First-principles data

crystal; symmetry; theory; calculated Eg sampled on the k-grid (possibly larger than the full-zone gap, set to 0 when less than 0.1 eV) [eV]
monoclinic Li1 O15 V6; Cm; r2SCAN meta-GGA; 0.00
monoclinic Co1 O3 Rb3; P2_1/c; PBE+U; 1.85
BaMn3Sn6; Cmcm; DFT (PBE); 0.00
monoclinic Cr4 F2 O9 Sn2; C2/m; PBE+U; 0.00